{"formula": "GeSiS4", "sg": "P21/c", "xc": "r2SCAN meta-GGA", "theoretical density [g cm⁻³]": 2.43, "ΔE vs. competing phases [meV atom⁻¹]": 8, "cohesive energy per atom [eV atom⁻¹]": 3.97}
{"formula": "Hf24BAs48", "sg": "Pm", "case": "spin polarization neglected", "xc": "r2SCAN meta-GGA", "theoretical density [g cm⁻³]": 9.63, "cohesive energy per atom [eV atom⁻¹]": 4.88, "total density of states (TDOS) at EF [per eV per atom]": 0.104}
{"formula": "half-Heusler ZrCoSb", "xc": "r2SCAN meta-GGA", "theoretical density [g cm⁻³]": 8.09, "ΔE vs. competing phases [meV atom⁻¹]": -222, "cohesive energy per atom [eV atom⁻¹]": 5.09}
{"formula": "magnesium scandium selenide spinel", "xc": "r2SCAN meta-GGA", "theoretical density [g cm⁻³]": 4.09, "ΔE vs. competing phases [meV atom⁻¹]": -6, "cohesive energy per atom [eV atom⁻¹]": 4.67}
{"formula": "Rb2MgCl4", "sg": "I4/mmm", "xc": "r2SCAN meta-GGA", "theoretical density [g cm⁻³]": 2.77, "ΔE vs. competing phases [meV atom⁻¹]": -5, "cohesive energy per atom [eV atom⁻¹]": 3.45}
{"formula": "Ca2Pd6Sb", "sg": "R-3m", "xc": "r2SCAN meta-GGA", "theoretical density [g cm⁻³]": 8.11, "ΔE vs. competing phases [meV atom⁻¹]": -7, "cohesive energy per atom [eV atom⁻¹]": 4.15, "total density of states (TDOS) at EF [per eV per atom]": 0.31}
{"formula": "CuCrAs2S6", "sg": "P-31c", "xc": "r2SCAN+rVV10", "theoretical density [g cm⁻³]": 3.81, "ΔE vs. competing phases [meV atom⁻¹]": 164, "cohesive energy per atom [eV atom⁻¹]": 3.52}
{"formula": "InAl35As36", "sg": "P-3m1", "case": "spin polarization neglected", "xc": "r2SCAN meta-GGA", "theoretical density [g cm⁻³]": 4.75, "cohesive energy per atom [eV atom⁻¹]": 3.51, "total density of states (TDOS) at EF [per eV per atom]": 0.153}
{"formula": "Zr5Sn5O14", "sg": "P1", "xc": "r2SCAN+U+rVV10", "theoretical density [g cm⁻³]": 5.87, "ΔE vs. competing phases [meV atom⁻¹]": 275}
{"formula": "V5C2", "sg": "C2/c", "xc": "GGA-PBEsol", "theoretical density [g cm⁻³]": 6.37, "ΔE vs. competing phases [meV atom⁻¹]": 24, "total density of states (TDOS) at EF [per eV per atom]": 0.54}
{"formula": "Sr2Rh2Zn", "sg": "Immm", "xc": "r2SCAN meta-GGA", "theoretical density [g cm⁻³]": 6.61, "ΔE vs. competing phases [meV atom⁻¹]": -1, "cohesive energy per atom [eV atom⁻¹]": 3.56, "total density of states (TDOS) at EF [per eV per atom]": 0.41}
{"formula": "cotunnite-type barium dihydride", "case": "spin polarization neglected", "experiment": "BaH2 (Pnma): density 4.21 g/cm³ (273 K, printed as specific gravity)", "xc": "r2SCAN+rVV10", "theoretical density [g cm⁻³]": 4.25, "cohesive energy per atom [eV atom⁻¹]": 2.96}
{"formula": "Sr2SeS", "sg": "R-3m", "xc": "r2SCAN meta-GGA", "theoretical density [g cm⁻³]": 4.07, "ΔE vs. competing phases [meV atom⁻¹]": 6, "cohesive energy per atom [eV atom⁻¹]": 4.68}
{"formula": "PbHfS3", "sg": "Pnma", "experiment": "density 6.84 g/cm³ (orthorhombic, X-ray density)", "xc": "r2SCAN+rVV10", "theoretical density [g cm⁻³]": 6.81, "ΔE vs. competing phases [meV atom⁻¹]": -17, "cohesive energy per atom [eV atom⁻¹]": 5.17}
{"formula": "NpFe4Al8", "sg": "I4/mmm", "xc": "r2SCAN meta-GGA", "theoretical density [g cm⁻³]": 5.88, "ΔE vs. competing phases [meV atom⁻¹]": -37, "cohesive energy per atom [eV atom⁻¹]": 4.31, "total density of states (TDOS) at EF [per eV per atom]": 0.45}
{"formula": "SmFe2Co2B", "sg": "Cmm2", "xc": "r2SCAN meta-GGA", "theoretical density [g cm⁻³]": 8.25, "ΔE vs. competing phases [meV atom⁻¹]": 114, "total density of states (TDOS) at EF [per eV per atom]": 0.39}